DFT results

Crystal, Space group, System, Theory, Remark, Result
Ca2MgVO4, Cmmm, -, r²SCAN-L, not the ground state, largest spin moment on one atom 2.587 μB
WHf2S5Te, #156, -, r²SCAN+D3(BJ), without LO-TO splitting, top optical phonon 412 cm⁻¹
MgB2GeO6, #148, -, evGW0@r²SCAN, -, computed smallest direct gap 8.067 eV
Rh2In2Sn, #164, biaxially strained by -3% in the (0001) plane, mBEEF, doubtful, energy relative to the unstrained cell 28.04 meV/atom